Computed values

Task: estimate the ωB97M-V//ωB97X-D3(BJ) result for gaseous InH(OH2) (name: aquahydridoindium).
Answer: GS spin multiplicity 1

Task: estimate the ωB97M-V//ωB97X-D3(BJ) result for gaseous MoO2(NEt2)⁻ (anion of: (diethylamido)dioxomolybdenum).
Answer: GS spin multiplicity 1

Task: estimate the ωB97M-V//ωB97X-D3(BJ) result for gaseous YS⁻ (anion of: yttrium monosulfide).
Answer: GS spin multiplicity 1

Task: estimate the ωB97M-V//ωB97X-D3(BJ) result for gaseous MoCp2(OMe)2⁻ (rearranged, anion of: bis(cyclopentadienyl)dimethoxomolybdenum) (remark: a ground state's spin is unsure).
Answer: GS spin multiplicity 4

Q: What does ωB97M-V//ωB97X-D3(BJ) give for gaseous PtCl2(CO)2 (name: dicarbonyldichloroplatinum)?
A: The GS spin multiplicity is 1.

Q: What does ωB97M-V//PBE0-D3(BJ) give for gaseous Co(acac)2 (acac: acetylacetonato)?
A: The multiplicity of the most stable spin state is 4.

Q: What does ωB97M-V//ωB97X-D3(BJ) give for gaseous Co(SiCl3)(CO)⁺ (rearranged, cation of: carbonyl(trichlorosilyl)cobalt)?
A: The GS spin multiplicity is 2.

Task: estimate the ωB97M-V//ωB97X-D3(BJ) result for gaseous ZrF2(NH2)⁺ (cation of: amidodifluorozirconium).
Answer: GS spin multiplicity 1

Task: estimate the ωB97M-V//ωB97X-D3(BJ) result for gaseous FeOF2⁻ (anion of: difluorooxoiron).
Answer: GS spin multiplicity 6

Task: estimate the ωB97M-V//ωB97X-D3(BJ) result for gaseous WClBr⁺ (cation of: bromochlorotungsten).
Answer: GS spin multiplicity 4

Task: estimate the ωB97M-V//ωB97X-D3(BJ) result for gaseous SiF2(NEt2)⁺ (cation of: (diethylamido)difluorosilicon).
Answer: GS spin multiplicity 1

Task: estimate the ωB97M-V//PBE0-D3(BJ) result for gaseous Rh(Me-amd)(CO)2 (Me-amd: N,N'-dimethylacetamidinato).
Answer: multiplicity of the most stable spin state 1

Task: estimate the ωB97M-V//ωB97X-D3(BJ) result for gaseous HfCpCl (name: chloro(cyclopentadienyl)hafnium) (remark: a ground state's spin is unsure; spin-contaminated).
Answer: GS spin multiplicity 1

Task: estimate the ωB97M-V//ωB97X-D3(BJ) result for gaseous MoEtCl4⁻ (anion of: tetrachloro(ethyl)molybdenum).
Answer: GS spin multiplicity 3

Task: estimate the ωB97M-V//ωB97X-D3(BJ) result for gaseous Fe(CO)3(OH2) (name: aquatricarbonyliron).
Answer: GS spin multiplicity 3

Task: estimate the ωB97M-V//ωB97X-D3(BJ) result for gaseous RhI (name: rhodium monoiodide).
Answer: GS spin multiplicity 3

Task: estimate the ωB97M-V//ωB97X-D3(BJ) result for gaseous Ni(OAc)2⁻ (anion of: bis(acetato)nickel).
Answer: GS spin multiplicity 2

Q: What does ωB97M-V//ωB97X-D3(BJ) give for gaseous In(AsH3) (name: (arsine)indium)?
A: The GS spin multiplicity is 2.

Task: estimate the ωB97M-V//ωB97X-D3(BJ) result for gaseous W(CO)4⁺ (cation of: tetracarbonyltungsten).
Answer: GS spin multiplicity 2

Task: estimate the ωB97M-V//ωB97X-D3(BJ) result for gaseous Ru(OH)3⁺ (cation of: trihydroxoruthenium).
Answer: GS spin multiplicity 3

Q: What does ωB97M-V//ωB97X-D3(BJ) give for gaseous HfCpCl2⁻ (anion of: dichloro(cyclopentadienyl)hafnium) (remark: a ground state's spin is unsure)?
A: The GS spin multiplicity is 1.

Task: estimate the ωB97M-V//PBE0-D3(BJ) result for gaseous NiCl2(cod) (cod: 1,5-cyclooctadiene) (remark: a ground state's spin is unsure).
Answer: multiplicity of the most stable spin state 3

Task: estimate the ωB97M-V//ωB97X-D3(BJ) result for gaseous Zr(OH)3⁻ (anion of: trihydroxozirconium).
Answer: GS spin multiplicity 1

Task: estimate the ωB97M-V//ωB97X-D3(BJ) result for gaseous MnO⁻ (anion of: manganese monoxide).
Answer: GS spin multiplicity 5

Task: estimate the ωB97M-V//ωB97X-D3(BJ) result for gaseous SiH(CH2)(CH3)2.
Answer: GS spin multiplicity 2

Task: estimate the ωB97M-V//ωB97X-D3(BJ) result for gaseous MoCp(OH) (name: (cyclopentadienyl)(hydroxo)molybdenum).
Answer: GS spin multiplicity 3

Q: What does ωB97M-V//ωB97X-D3(BJ) give for gaseous Ir(cyclo[C(CH2CH2)CHCHCHCH])(chd) (chd: 1,3-cyclohexadiene)?
A: The GS spin multiplicity is 2.

Q: What does ωB97M-V//PBE0-D3(BJ) give for gaseous Ru(Me-amd)2(CO)2 (Me-amd: N,N'-dimethylacetamidinato)?
A: The multiplicity of the most stable spin state is 1.

Q: What does ωB97M-V//PBE0-D3(BJ) give for gaseous RhCp(CO)(N2)?
A: The multiplicity of the most stable spin state is 1.

Q: What does ωB97M-V//ωB97X-D3(BJ) give for gaseous Pt(MeCp)(CH2)(CH3)2?
A: The GS spin multiplicity is 2.

Q: What does ωB97M-V//ωB97X-D3(BJ) give for gaseous MoCl2⁺ (cation of: molybdenum dichloride)?
A: The GS spin multiplicity is 4.

Task: estimate the ωB97M-V//PBE0-D3(BJ) result for gaseous ReCp(CO)2(CNMe) (CNMe: methyl isocyanide).
Answer: multiplicity of the most stable spin state 1